crystal  space group  system  theory  remark  result
bare (0001) face of ruthenium  -  reaction [CH3O3S]* + HfCp(NMe2)3 → NMe2* + [CH3O3S]Hf(C5H5)(NMe2)2* (HfCp(NMe2)3 = (cyclopentadienyl)tris(dimethylamido)hafnium) at a full inhibitor layer of methanesulfonic acid (bound by MeSO3H → CH3SO3* + ½ H2; 5.7 per nm²), at a gas pressure of 10 Pa, in a 1.57 nm² simulation cell  transition-state theory on rev-vdW-DF2//r²SCAN+rVV10  not checked against measurements; from a constrained structure, not a true saddle; its electronic state is in doubt; with estimated vibrations  log10 k_fwd (k_fwd in s⁻¹, adsorbed reactant) at 250 °C -54.6
amorphous indium gallium zinc oxide with an atomic ratio of In:Ga:Zn = 5:1:6  -  Zn atom (bonded to 5 O; to 4 O without the defect; 3.27 Å from the defect) at interstitial H (charge -1; as a hydroxyl; nearest metals Zn at 2.4 Å, Zn at 2.5 Å, In at 2.5 Å, Zn at 2.5 Å and In at 2.9 Å)  HSE06 on r²SCAN geometries  such values missed their lab check; a learned potential made the glass; metals trap two of the electrons, and in HSE06 such forms are almost never as stable as charge +1; includes a lasting rearrangement of the glass  C_Q(⁶⁷Zn) -18.9 MHz
gas-phase abstraction reaction of SiH2I2 with CH3 to give SiH2I and CH3I  -  -  ωB97M-V//ωB97X-D3(BJ)  -  heat of reaction ΔH at 298 K 67.7 kJ mol⁻¹; reaction Gibbs free energy (T = 100 °C, p = 1 bar) 62.0 kJ mol⁻¹; reaction Gibbs free energy (T = 200 °C, p = 1 bar) 60.6 kJ mol⁻¹; reaction Gibbs free energy (T = 300 °C, p = 1 bar) 59.3 kJ mol⁻¹; reaction Gibbs free energy (T = 400 °C, p = 1 bar) 58.2 kJ mol⁻¹
bare TiSi2(001) in the C54 phase  -  reaction Hf(NMe2)4 → Hf(NMe2)3* + NMe2* (Hf(NMe2)4 = tetrakis(dimethylamido)hafnium) at a full inhibitor layer of butanal (bound by butanal → C4H7O* + H*; 3.8 per nm²), less one molecule per cell,, at a gas pressure of 10 Pa, in a 1.57 nm² simulation cell  transition-state theory on rev-vdW-DF2//r²SCAN+rVV10  not checked against measurements; from a constrained structure, not a true saddle; the inhibitors move aside, over an unknown barrier; the slab has a lower form; with estimated vibrations  log10 k_fwd (k_fwd in s⁻¹, adsorbed reactant) at 250 °C -11.6
Li2RhIn  F-43m, No. 216  -  PBEsol + Boltzmann transport with electron-phonon scattering  the same calculation in r2SCAN missed its lab check on Hall coefficients for a constant mean free path  ordinary R_H at 295 K (low-field limit, negative if electron-like) 0.707 ×10⁻¹⁰ m³/C; μ_Hall (T = 295 K, e-ph scattering only) 9.1 cm²/Vs
wurtzite GaN with B on 16.7% of the cation sites  -  (0001) film at +2% biaxial strain, one quasi-random Ga40B8N48 cell  DFT (r2SCAN)  not checked against measurements  kt² 1.9 %
Pd at the coincidence-site interface joining Mo(001) to TiN(001)  -  one solute per 0.79 nm² of interface, lattice-matched at 8:9 surface cells with a 45° twist, mismatch strain of -0.7% and -0.7% taken up by TiN  DFT (r2SCAN)  not checked against measurements; an idealized interface, with no sites tried inside the TiN  E_seg,min (from a bulk Mo substitutional site, negative if bound) -2.66 eV
phosphorus solute at the Σ5 (210)[001] coincidence-site-lattice symmetric tilt boundary in bcc molybdenum  -  0.89 nm² per solute atom  RPBE  only its sign in r2SCAN was checked against measurements  Rice-Wang embrittlement energy per solute atom, signed negative for embrittlers and positive for cohesion enhancers, solute not redistributed after cleavage -0.54 eV